Simulation summary

[r2SCAN with semicore states] Ga2O3 with an amorphous structure, O atom (bonded to 3 Ga at 1.80 to 1.88 Å), quenched structure 1, no defects (remark: such values missed their lab check; a learned potential made the glass): electric quadrupole coupling constant C_Q of the O-17 nucleus = 5.40 MHz
[harmonic transition-state theory on optB88-vdW//rev-vdW-DF2] the reaction WO(OH)* + H* → WO* + H2O* on W(110) (remark: the same calculation in rev-vdW-DF2 missed its lab check on barriers; the saddle is only one stage's, and another may be higher; DFT didn't follow the whole path): log10(kf/s⁻¹) at 200 °C, per site at unit coverages = -13.1, log10(kf/s⁻¹) at 300 °C, per site at unit coverages = -8.3, log10(kf/s⁻¹) at 400 °C, per site at unit coverages = -4.9, log10 of the reverse rate constant in s⁻¹ at 300 °C, per site at unit coverages = 9.8
[r2SCAN+rVV10] α-quartz SiO2(0001) with 9.7 geminal silanols per nm², etch step (*O)2Si(OH)2 + HF(g) + MeOH(g) → (*O)2SiF(OH) + CH3OH(g) + H2O(g) (HF replacing OH, with MeOH as the proton's relay), 1.44 nm² cell: bond distance of the new Si–F bond in the final state = 1.58 Å
[B2GP-PLYP-D3(BJ)//ωB97X-D3(BJ)] polar dissociation of an isolated SO2Br2 molecule by electron impact to isomerized SO2Br⁺ and Br⁻ (remark: not checked against measurements): thermodynamic threshold (T = 0 K) = 8.27 eV